Computed values

r²SCAN+rVV10 predicts that amorphous AgSiSbTe (atomic ratio Ag:Si:Sb:Te = 5:23:21:51) (remark: a learned potential made the glass; its conductivities tend to be high) has a Cahill-Pohl minimum thermal conductivity at 300 K of 0.27 W/(m K), a Cahill-Pohl minimum thermal conductivity at high temperature of 0.27 W/(m K), a longitudinal speed of sound of 2.39 km/s and a transverse speed of sound of 1.30 km/s.
r²SCAN+rVV10 predicts that amorphous Si–Ta–Hf–O (11.7 at.% Si, 10.7 at.% Ta, 9.1 at.% Hf and 68.5 at.% O) (remark: a learned potential made the glass) has a Cahill-Pohl minimum thermal conductivity at 300 K of 0.77 W/(m K), a Cahill-Pohl minimum thermal conductivity at high temperature of 0.83 W/(m K), a longitudinal speed of sound of 4.09 km/s and a transverse speed of sound of 2.35 km/s.
r²SCAN+rVV10 predicts that amorphous SiCN:H (45 at.% Si, 18 at.% C, 21 at.% N and 16 at.% H, ρ = 2.093 g/cm³) (remark: a learned potential made the glass) has a Cahill-Pohl minimum thermal conductivity at 300 K of 1.3 W/(m K), a Cahill-Pohl minimum thermal conductivity at high temperature of 1.6 W/(m K), a longitudinal speed of sound of 7.72 km/s and a transverse speed of sound of 4.80 km/s.
r²SCAN+rVV10 predicts that amorphous Ta–Hf–O (19.5 at.% Ta, 10.5 at.% Hf and 69.9 at.% O) (remark: a learned potential made the glass) has a Cahill-Pohl minimum thermal conductivity at 300 K of 0.79 W/(m K), a Cahill-Pohl minimum thermal conductivity at high temperature of 0.85 W/(m K), a longitudinal speed of sound of 4.18 km/s and a transverse speed of sound of 2.25 km/s.
r²SCAN+rVV10 gives amorphous Si76La24 oxynitride with 18% N (remark: a learned potential made the glass) a Cahill-Pohl minimum thermal conductivity at 300 K of 0.99 W/(m K), a Cahill-Pohl minimum thermal conductivity at high temperature of 1.1 W/(m K), a longitudinal speed of sound of 5.45 km/s and a transverse speed of sound of 3.14 km/s.
r²SCAN+rVV10 predicts that amorphous SiC:H (23 at.% Si, 70 at.% C and 7 at.% H, ρ = 2.629 g/cm³) (remark: a learned potential made the glass) has a Cahill-Pohl minimum thermal conductivity at 300 K of 1.7 W/(m K), a Cahill-Pohl minimum thermal conductivity at high temperature of 2.8 W/(m K), a longitudinal speed of sound of 10.5 km/s and a transverse speed of sound of 6.00 km/s.
r²SCAN+rVV10 gives amorphous Si–Ti–Li–O (23.9 at.% Si, 7.1 at.% Ti, 4.6 at.% Li and 64.3 at.% O) (remark: a learned potential made the glass) a Cahill-Pohl minimum thermal conductivity at 300 K of 1.0 W/(m K), a Cahill-Pohl minimum thermal conductivity at high temperature of 1.1 W/(m K), a longitudinal speed of sound of 5.33 km/s and a transverse speed of sound of 3.20 km/s.
r²SCAN+rVV10 gives amorphous Hf–Al–Zr–O (26.3 at.% Hf, 5.1 at.% Al, 2.7 at.% Zr and 65.8 at.% O) (remark: a learned potential made the glass) a Cahill-Pohl minimum thermal conductivity at 300 K of 0.94 W/(m K), a Cahill-Pohl minimum thermal conductivity at high temperature of 1.0 W/(m K), a longitudinal speed of sound of 4.81 km/s and a transverse speed of sound of 2.55 km/s.
r²SCAN+rVV10 predicts that amorphous Hf87Si13 oxynitride with 7% N (remark: a learned potential made the glass) has a Cahill-Pohl minimum thermal conductivity at 300 K of 0.94 W/(m K), a Cahill-Pohl minimum thermal conductivity at high temperature of 1.0 W/(m K), a longitudinal speed of sound of 4.94 km/s and a transverse speed of sound of 2.55 km/s.
r²SCAN+rVV10 gives amorphous Si–Sr–O–N (33.6 at.% Si, 7.9 at.% Sr, 25.8 at.% O and 32.8 at.% N) (remark: a learned potential made the glass) a Cahill-Pohl minimum thermal conductivity at 300 K of 1.2 W/(m K), a Cahill-Pohl minimum thermal conductivity at high temperature of 1.5 W/(m K), a longitudinal speed of sound of 6.95 km/s and a transverse speed of sound of 4.03 km/s.
r²SCAN+rVV10 gives amorphous Ge48Te37S15 (remark: a learned potential made the glass; its conductivities tend to be high) a Cahill-Pohl minimum thermal conductivity at 300 K of 0.34 W/(m K), a Cahill-Pohl minimum thermal conductivity at high temperature of 0.35 W/(m K), a longitudinal speed of sound of 2.77 km/s and a transverse speed of sound of 1.53 km/s.
r²SCAN+rVV10 gives amorphous Si–La–Mg–K–O (23.5 at.% Si, 8.1 at.% La, 2.9 at.% Mg, 2.2 at.% K and 63.2 at.% O) (remark: a learned potential made the glass) a Cahill-Pohl minimum thermal conductivity at 300 K of 0.92 W/(m K), a Cahill-Pohl minimum thermal conductivity at high temperature of 1.0 W/(m K), a longitudinal speed of sound of 5.17 km/s and a transverse speed of sound of 2.81 km/s.
r²SCAN+rVV10 predicts that amorphous Si–Ba–O–N (35.3 at.% Si, 5.3 at.% Ba, 26.8 at.% O and 32.7 at.% N) (remark: a learned potential made the glass) has a Cahill-Pohl minimum thermal conductivity at 300 K of 1.2 W/(m K), a Cahill-Pohl minimum thermal conductivity at high temperature of 1.4 W/(m K), a longitudinal speed of sound of 6.84 km/s and a transverse speed of sound of 3.87 km/s.
r²SCAN+rVV10 gives amorphous La–Zr–O–N (22.9 at.% La, 15.3 at.% Zr, 55.6 at.% O and 6.2 at.% N) (remark: a learned potential made the glass) a Cahill-Pohl minimum thermal conductivity at 300 K of 0.80 W/(m K), a Cahill-Pohl minimum thermal conductivity at high temperature of 0.88 W/(m K), a longitudinal speed of sound of 4.85 km/s and a transverse speed of sound of 2.47 km/s.
r²SCAN+rVV10 predicts that amorphous Ge–Zr–O (23.3 at.% Ge, 10 at.% Zr and 66.7 at.% O) (remark: a learned potential made the glass) has a Cahill-Pohl minimum thermal conductivity at 300 K of 0.86 W/(m K), a Cahill-Pohl minimum thermal conductivity at high temperature of 0.94 W/(m K), a longitudinal speed of sound of 4.62 km/s and a transverse speed of sound of 2.58 km/s.
r²SCAN+rVV10 gives amorphous SbPTe (atomic ratio Sb:P:Te = 34:14:52) (remark: a learned potential made the glass; its conductivities tend to be high) a Cahill-Pohl minimum thermal conductivity at 300 K of 0.25 W/(m K), a Cahill-Pohl minimum thermal conductivity at high temperature of 0.25 W/(m K), a longitudinal speed of sound of 2.27 km/s and a transverse speed of sound of 1.21 km/s.